Calculated properties

crystal & system & theory & remark & thermochemical threshold E_th(0 K) [eV] \\
\hline
EI fragmentation Sc(NH2)3 + e⁻ → [NH2]⁺ + Sc(NH2)2 + 2e⁻ (gas phase) & - & r2SCAN-D4//ωB97X-D3(BJ) & not checked against measurements & 15.30 \\
ionizing collision of an electron with a free IrF molecule yielding Ir + F⁺ + 2e & - & PBE0-D3(BJ)//ωB97X-D3(BJ) & not checked against measurements; includes a large, rough spin-orbit shift & 21.37 \\
gas-phase DEA reaction YH2(NH2) + e⁻ → YH(NH2)⁻ + H & - & B2GP-PLYP-D3(BJ)//ωB97X-D3(BJ) & not checked against measurements & 2.20 \\
gas-phase dissociative ionization e⁻ + AlEtCl2 → AlEtCl + Cl⁺ + 2 e⁻ & - & CCSD(T)//ωB97X-D3(BJ) & not checked against measurements & 18.01 \\
dissociative electron attachment to gas-phase MoF4(OH) yielding F⁻ and MoF3(OH) & - & r2SCAN-D4//ωB97X-D3(BJ) & not checked against measurements & 1.35 \\
H⁺ fragment ion production via e⁻ + V(O)H3 → V(O)H2 + H⁺ + 2e⁻ in the gas phase & - & B2GP-PLYP-D3(BJ)//ωB97X-D3(BJ) & not checked against measurements & 15.91 \\
polar dissociation of an isolated VF4 molecule to VF3⁺ and F⁻ by electron impact & - & ωB97M-V//ωB97X-D3(BJ) & not checked against measurements; a structure keeps a stray imaginary mode & 11.40 \\
Cl⁺ fragment ion production via e⁻ + BFCl2 → BFCl + Cl⁺ + 2e⁻ in the gas phase & - & ωB97M-V//ωB97X-D3(BJ) & not checked against measurements & 18.23 \\
gas-phase dissociative electron attachment e⁻ + GaMe2Cl → GaMe2⁻ + Cl & - & CCSD(T)//ωB97X-D3(BJ) & not checked against measurements & 3.68 \\
gas-phase DEA reaction SiCl(NCO) + e⁻ → Si(NCO)⁻ + Cl & - & ωB97M-V//ωB97X-D3(BJ) & not checked against measurements & 3.38 \\
gas-phase dissociative electron attachment e⁻ + GaMe2(SMe) → GaMe2⁻ + SMe & - & ωB97M-V//ωB97X-D3(BJ) & not checked against measurements & 2.58 \\
electron-impact cracking of MoCl2Br2 gas to MoCl2Br⁺ + Br + 2e⁻ & - & B2GP-PLYP-D3(BJ)//ωB97X-D3(BJ) & not checked against measurements & 11.71 \\
the gas-phase dissociative electron attachment e⁻ + SiH3O → SiH3 + O⁻ & parent molecule: siloxy radical & r2SCAN-D4//ωB97X-D3(BJ) & not checked against measurements & 3.12 \\
gas-phase dissociative electron attachment e⁻ + BMeBr2 → BMeBr⁻ + Br & - & r2SCAN-D4//ωB97X-D3(BJ) & not checked against measurements & 3.74 \\
gas-phase dissociative electron attachment e⁻ + Al(dmae) → Al⁻ + dmae & dmae: 2-dimethylaminoethoxo & r2SCAN-D4//ωB97X-D3(BJ) & not checked against measurements & 4.32 \\
the gas-phase dissociative ionization e⁻ + TaF5(OMe2) → TaF5 + Me2O⁺ + 2 e⁻ & - & PBE0-D3(BJ)//ωB97X-D3(BJ) & not checked against measurements & 10.59 \\
gas-phase dissociative ionization e⁻ + CH2=CMeCOOMe → CH3OCO⁺ + CH3CCH2 + 2 e⁻ & parent molecule: methyl methacrylate & r2SCAN-D4//ωB97X-D3(BJ) & - & 11.52 \\
the gas-phase dissociative ionization e⁻ + In(allyl)2 → In(allyl)⁺ + allyl + 2 e⁻ & - & PBE0-D3(BJ)//ωB97X-D3(BJ) & not checked against measurements & 7.13 \\
the gas-phase dissociative ionization e⁻ + Al(NH2)2 → Al(NH2) + NH2⁺ + 2 e⁻ & - & PBE0-D3(BJ)//ωB97X-D3(BJ) & not checked against measurements & 13.77 \\
electron-impact cracking of SnBr2I gas to SnBrI⁺ + Br + 2e⁻ & - & r2SCAN-D4//ωB97X-D3(BJ) & not checked against measurements & 10.68 \\
electron-impact cracking of InHCl2 gas to InCl2⁺ + H + 2e⁻ & - & B2GP-PLYP-D3(BJ)//ωB97X-D3(BJ) & not checked against measurements & 10.87 \\
dissociative electron attachment to gas-phase MoBr(CO)2 yielding Br⁻ and Mo(CO)2 & - & ωB97M-V//ωB97X-D3(BJ) & not checked against measurements; a ground state's spin is unsure & 0.57 \\
polar dissociation of an isolated MoF(OH) molecule to Mo(OH)⁺ and F⁻ by electron impact & - & B2GP-PLYP-D3(BJ)//ωB97X-D3(BJ) & not checked against measurements & 9.53 \\
gas-phase dissociative electron attachment e⁻ + Ru(CO)(CNMe) → Ru(CO)⁻ + CNMe & CNMe: methyl isocyanide & r2SCAN-D4//ωB97X-D3(BJ) & not checked against measurements; a ground state's spin is unsure & 0.86 \\
gas-phase ion-pair formation e⁻ + GaCl(NEtMe) → GaCl⁻ + NEtMe⁺ (rearranged) + e⁻ & - & B2GP-PLYP-D3(BJ)//ωB97X-D3(BJ) & not checked against measurements & 5.91 \\
dissociative electron attachment to gas-phase SiF2I2 yielding F⁻ and SiFI2 & - & CCSD(T)//ωB97X-D3(BJ) & not checked against measurements & 3.15 \\
the gas-phase ion-pair formation e⁻ + Fe(NO) → Fe⁺ + NO⁻ + e⁻ & - & CCSD(T)//ωB97X-D3(BJ) & not checked against measurements; a ground state's spin is unsure & 8.71 \\
the gas-phase dissociative ionization e⁻ + YH2(OH) → YH(OH) + H⁺ + 2 e⁻ & - & CCSD(T)//ωB97X-D3(BJ) & not checked against measurements & 16.63 \\
gas-phase dissociative electron attachment e⁻ + ZrMeCl → ZrMe + Cl⁻ & - & B2GP-PLYP-D3(BJ)//ωB97X-D3(BJ) & not checked against measurements; a ground state's spin is unsure; spin-contaminated & 1.75 \\
F⁺ fragment ion production via e⁻ + ReO2F2 → ReO2F + F⁺ + 2e⁻ in the gas phase & - & PBE0-D3(BJ)//ωB97X-D3(BJ) & not checked against measurements & 21.70 \\
gas-phase dissociative ionization e⁻ + BMe(OtBu) → BMe⁺ + OtBu + 2 e⁻ & - & ωB97M-V//ωB97X-D3(BJ) & not checked against measurements & 13.41 \\
gas-phase dissociative electron attachment e⁻ + SiCpMe2 → SiCpMe⁻ (rearranged) + CH3 & - & B2GP-PLYP-D3(BJ)//ωB97X-D3(BJ) & not checked against measurements & 1.81 \\